Computed values

Compound  Symmetry  System  Theory  Remark  Result
Al–O bond cleavage in Al(OH)2(H2O)-OAl(OH)2(H2O) (a cluster model of Al2O3) by NH3 in aqueous solution  -  3 extra explicit H2O, [etchant] = 1 M, incoming ligand coordinates to the metal first  LC-ωPBE-D3(BJ)/SMD//B3LYP-D4  this method missed its lab check; includes the metal's uptake of water; the metal may hold too few waters; forms with a further bridge, which can be much lower, were left out  Gibbs energy of the product complex relative to the separated reactants (25 °C) -1.1 kJ/mol
gallium arsenide (GaAs)  F-43m, #216  periodically ordered alloy containing 1 P_As per 8 As lattice sites, neutral Ga8As7P supercell, space group F-43m, (111)[11-2] shear, all other stress components relaxed  r2SCAN meta-GGA  not checked against measurements; earlier instabilities weren't tested  ideal shear strength (first peak of the true stress) 6.52 GPa; engineering shear strain at the peak stress 38.5 %; change in the ideal shear strength from the pure host's 2.5 %
m-zirconia  -  gallium at the zirconium position neighboring aluminum at the zirconium position, charge 0, atom: O with 1 O at 1.50 Å and 1 Al at 1.86 Å, 1.9 Å from the defect  r2SCAN meta-GGA  -  Bader charge of O (ground state) -0.79 e; change in the Bader charge of O (from the perfect crystal) 0.51 e
hydroxylated anatase TiO2(001) surface (4.7 terminal OH/nm²)  -  O atom (bonded to C, and to Ti of the surface) of intact adsorbed EtCOOH, θ = 0.78 nm⁻²  HSE06 ΔSCF on r²SCAN+rVV10 geometries  not checked against measurements; the real surface's full reconstruction is left out  core-level O 1s binding-energy shift (relative to O bonded to C in gaseous EtCOOH) -0.26 eV
SiH3N(CH3)2* dissociation into SiH2N(CH3)2* and H* on the Si-terminated (112) surface of tetragonal MoSi2 with 5.6 preadsorbed I atoms per nm²  -  A = 1.24 nm²  rev-vdW-DF2  this method missed its lab check on clean surfaces' barriers; the surface itself rearranges; the layer rearranges into a higher form than its reference, and a lower one may exist; the search may have missed a lower arrangement of the layer  activation barrier from the adsorbed reactant 0.51 eV
V_O near the HfSiO4/Si(001) interface  -  0.4 Å into the amorphous HfSiO4 from interface 1, the upper (001) face of Si against HfSiO4, total charge +2, reaction: H in the O vacancy + H on a nearby anion → the vacancy + H2  HISS + transition-state theory with a kT/h prefactor  one path at one site in one model; not checked against measurements  log10 of the zero-point-corrected reverse rate per second (at 125 °C) 4.3; log10 of the zero-point-corrected reverse rate per second (at 400 °C) 8.1
diamond cubic Si  Fd-3m  Ge on Si's site next to Te on Si's site, charge +1, spin 1/2, about C3v symmetry, nucleus: Si with 4 Si at 2.35 to 2.36 Å, 10.06 Å from the atom with the most spin, mean of 3 alike  HSE06 hybrid DFT  probably depends on the cell's size; sensitive to the k-mesh; the isotropic part lacks core polarization  isotropic ²⁹Si hyperfine coupling a -16.4 MHz; axial ²⁹Si hyperfine coupling b (A∥ = a + 2b) -0.26 MHz
amorphous 1:1:2 indium-gallium-zinc oxide  -  Zn atom (bonded to 4 O; 3.79 Å from the defect) at an O vacancy (charge +2; the missing O was bonded to 1 In and 2 Ga; nearest metals Ga at 1.8 Å, In at 2.4 Å, Ga at 2.7 Å, Ga at 3.2 Å and In at 3.6 Å)  r2SCAN meta-GGA  not checked against measurements; a learned potential made the glass; without the cell's charged background, about 0.2 eV higher per unit of positive charge; with the core hole its sign may differ  initial-state Zn 1s binding-energy shift (relative to its element's mean in the defect-free film) 0.56 eV; initial-state Zn 1s binding-energy shift (relative to the same atom without the defect) 0.57 eV
single Bi adatom on a MoTe2 monolayer  -  without surface reaction  HSE06+D3(BJ)//r²SCAN+rVV10  the same calculation in r2SCAN+rVV10 missed its lab check  binding energy against the free atom (positive if bound) 0.67 eV
w-GaN:Lu with Lu at 33.3% of cation sites  -  (0001)-oriented film at +1% biaxial strain, single Ga32Lu16N48 special quasirandom structure, lowest unconstrained polarization-switching path found for 48 formula units  r²SCAN+rVV10  -  volume per cation site (at the transition state) 26.26 Å³; c/a ratio (at the transition state) 1.555; calculated band gap (at the transition state) 2.0 eV
TaN  P-62m  dissolved Cu, rich limits set by the pure elements or spontaneous vacancies, ignoring other compounds  r2SCAN meta-GGA  not checked against measurements; may not be converged with the cell's size; this route is in doubt  equilibrium activation energy of diffusion as an interstitial, from its most stable site (Ta-rich) 5.68 eV; equilibrium activation energy of diffusion as an interstitial, from its most stable site (N-rich) 8.38 eV
monoclinic HfO2  P21/c  La on Hf's site next to Zr on Hf's site, net spin 2 μB at charge +1 and 1 μB at charge 0  HISS  such values missed their lab check  vertical emission energy if radiative (electron capture at charge +1) 4.40 eV
zinc-blende indium phosphide  -  phosphorus antisite on the indium site neighboring carbon at the phosphorus position, energetically preferred configuration in each charge state  r2SCAN meta-GGA  -  lowest principal value of the elastic dipole (positive if it expands the crystal) (charge +1, Fermi level at the valence band top) -19.3 eV; middle principal value of the elastic dipole (positive if it expands the crystal) (charge +1, Fermi level at the valence band top) -16.6 eV; highest principal value of the elastic dipole (positive if it expands the crystal) (charge +1, Fermi level at the valence band top) -16.6 eV
homogeneous gas reaction in which Sn(C2H5)2(CH3)2 and Zn(C2H5)2 swap ligands to yield Sn(C2H5)3(CH3) and Zn(C2H5)(CH3)  -  -  ωB97X-D3(BJ)  -  reaction entropy at 298 K and 1 bar -3.3 J/(mol K); zero-point contribution to the reaction enthalpy -0.4 kJ/mol
initially bare α-Al2O3(1-102), after adsorbing 1.6 HBr per nm²  -  1.22 nm² cell  r²SCAN+rVV10  from a provisional projection  mean ICOHP of the intact back bonds to O before the modification (surface Al bonded to 1 Br of the added atoms) -5.00 eV; mean ICOHP of the intact back bonds to O after the modification (surface Al bonded to 1 Br of the added atoms) -4.14 eV
2H-MoTe2 (P63/mmc) with Br on 1% of the Te sites (2.6×10²⁰ cm⁻³)  -  bulk layered crystal, periodic array of neutral dopants, at the undoped r2SCAN+rVV10 lattice, site symmetry m, no spin-orbit coupling  TASK on r²SCAN+rVV10 geometries  not checked against measurements; another form is close in energy, and other methods may prefer it  shift on doping of the lowest level into which the conduction band edge splits (majority spin) -0.017 eV; spectral weight of the lowest level into which the conduction band edge splits (majority spin) 80 %; shift on doping of the second-lowest level into which the conduction band edge splits (majority spin) 0.055 eV; spectral weight of the second-lowest level into which the conduction band edge splits (majority spin) 11 %